Calculated properties

r²SCAN predicts that an O atom (bonded to 1 In, 1 Ga and 1 Zn; 2.74 Å from the defect) at an O vacancy holding one H (charge -1; as H on metal; the missing O was bonded to 1 In, 1 Ga and 1 Zn; nearest metals In at 1.9 Å, Ga at 2.1 Å, Zn at 2.1 Å, Ga at 2.8 Å and Ga at 3.2 Å) in amorphous form of InGaZnO4 (remark: not checked against measurements; a learned potential made the glass; it may ionize in a larger cell; metals trap two of the electrons, and in HSE06 such forms are almost never as stable as charge +1; without the cell's charged background, about 0.2 eV higher per unit of positive charge; with the core hole its sign may differ) has an initial-state O 1s binding-energy shift (relative to its element's mean in the defect-free film) of -0.41 eV and an initial-state O 1s binding-energy shift (relative to the same atom without the defect) of -0.05 eV. rev-vdW-DF2//r2SCAN+rVV10 gives the etch step (*O)SiF3 + FNO(g) → *ONO + SiF4(g) (FNO breaking the last Si-O back bond; once the site has reacted with 1 HF) on F-terminated α-quartz SiO2(0001) (9.7 F/nm²) (lateral cell size: 1.44 nm²) (remark: not checked against measurements) an adsorption energy before reaction (negative if bound) of -0.19 eV, a reaction energy (from the separated reactants to the separated products) of -0.21 eV, a reaction energy (from the separated reactants to the adsorbed products, before desorption) of -0.35 eV and a desorption energy of the gaseous product of 0.14 eV.